scalar-relativistic ωB97M-V gives the K + Sc system (two neutral atoms in free space) (zero of energy at infinitely separated atoms, lowest electronic state obtained) (remark: not checked against measurements) an interaction energy (0.5 Å apart) of 878.5 eV, an interaction energy (0.6 Å apart) of 532.0 eV, an interaction energy (0.7 Å apart) of 333.3 eV, an interaction energy (0.8 Å apart) of 206.2 eV, an interaction energy (0.9 Å apart) of 130.7 eV and an interaction energy (1 Å apart) of 89.15 eV. scalar-relativistic CCSD(T) predicts that an isolated pair of neutral Sc and Se atoms (lowest electronic state found, relative to the separate atoms) (remark: not checked against measurements) has an interaction energy (0.25 Å apart) of 7784.1 eV, an interaction energy (0.3 Å apart) of 5066.7 eV, an interaction energy (0.35 Å apart) of 3495.4 eV, an interaction energy (0.4 Å apart) of 2503.8 eV, an interaction energy (0.45 Å apart) of 1761.3 eV and an interaction energy (0.5 Å apart) of 1262.3 eV. scalar-relativistic LDA predicts that the Al + Ir system (two neutral atoms in free space) (zero of energy at infinitely separated atoms, lowest electronic state obtained) (remark: not checked against measurements; lacks spin-orbit coupling, which matters here) has an interaction energy (1.5 Å apart) of 6.837 eV, an interaction energy (1.6 Å apart) of 2.410 eV, an interaction energy (1.8 Å apart) of -2.547 eV and an interaction energy (2 Å apart) of -4.427 eV. scalar-relativistic MP2 gives the Nb + Hg system (two neutral atoms in free space) (zero of energy at infinitely separated atoms, lowest electronic state obtained) (remark: not checked against measurements) an interaction energy (0.35 Å apart) of 10982.5 eV, an interaction energy (0.9 Å apart) of 436.1 eV, an interaction energy (1 Å apart) of 270.5 eV, an interaction energy (1.1 Å apart) of 172.3 eV, an interaction energy (1.2 Å apart) of 112.0 eV and an interaction energy (1.3 Å apart) of 73.96 eV. scalar-relativistic MP2 predicts that the V + Sr system (two neutral atoms in free space) (zero of energy at infinitely separated atoms, lowest electronic state obtained) (remark: not checked against measurements) has an interaction energy (0.35 Å apart) of 4147.2 eV, an interaction energy (0.4 Å apart) of 2839.8 eV, an interaction energy (0.45 Å apart) of 2017.2 eV, an interaction energy (0.5 Å apart) of 1483.2 eV, an interaction energy (0.6 Å apart) of 854.4 eV and an interaction energy (0.7 Å apart) of 514.4 eV. scalar-relativistic LDA predicts that the Nb + Hf system (two neutral atoms in free space) (zero of energy at infinitely separated atoms, lowest electronic state obtained) (remark: not checked against measurements) has an interaction energy (0.8 Å apart) of 581.0 eV, an interaction energy (0.9 Å apart) of 346.4 eV and an interaction energy (1 Å apart) of 207.7 eV. scalar-relativistic ωB97M-V gives an isolated pair of neutral F and Mo atoms (lowest electronic state found, relative to the separate atoms) (remark: not checked against measurements) an interaction energy (1.1 Å apart) of 26.37 eV, an interaction energy (1.2 Å apart) of 14.40 eV, an interaction energy (1.3 Å apart) of 6.915 eV, an interaction energy (1.4 Å apart) of 2.340 eV, an interaction energy (1.5 Å apart) of -1.111 eV and an interaction energy (1.6 Å apart) of -3.156 eV. scalar-relativistic r2SCAN predicts that an isolated pair of neutral Zn and La atoms (lowest electronic state found, relative to the separate atoms) (remark: not checked against measurements) has an interaction energy (0.7 Å apart) of 768.8 eV, an interaction energy (0.8 Å apart) of 456.3 eV and an interaction energy (0.9 Å apart) of 274.3 eV. scalar-relativistic LDA predicts that the C + O system (two neutral atoms in free space) (zero of energy at infinitely separated atoms, lowest electronic state obtained) (remark: not checked against measurements) has an interaction energy (0.05 Å apart) of 9976.1 eV, an interaction energy (0.07 Å apart) of 6391.1 eV, an interaction energy (0.1 Å apart) of 3839.2 eV, an interaction energy (0.125 Å apart) of 2708.3 eV, an interaction energy (0.15 Å apart) of 1989.2 eV and an interaction energy (0.2 Å apart) of 1164.3 eV. scalar-relativistic r2SCAN predicts that an isolated pair of neutral P and Lu atoms (lowest electronic state found, relative to the separate atoms) (remark: not checked against measurements) has an interaction energy (0.6 Å apart) of 817.1 eV, an interaction energy (0.7 Å apart) of 478.8 eV, an interaction energy (0.8 Å apart) of 296.5 eV, an interaction energy (0.9 Å apart) of 187.7 eV, an interaction energy (1 Å apart) of 118.7 eV and an interaction energy (1.1 Å apart) of 74.99 eV. scalar-relativistic PBE0 gives the Li + Ar system (two neutral atoms in free space) (zero of energy at infinitely separated atoms, lowest electronic state obtained) (remark: not checked against measurements) an interaction energy (3.25 Å apart) of 0.049 eV. scalar-relativistic LDA gives an isolated pair of neutral Cl and Ge atoms (lowest electronic state found, relative to the separate atoms) (remark: not checked against measurements) an interaction energy (0.2 Å apart) of 10178.6 eV, an interaction energy (0.25 Å apart) of 6273.1 eV, an interaction energy (0.3 Å apart) of 4044.8 eV, an interaction energy (0.35 Å apart) of 2739.1 eV, an interaction energy (0.4 Å apart) of 1941.1 eV and an interaction energy (0.45 Å apart) of 1426.7 eV.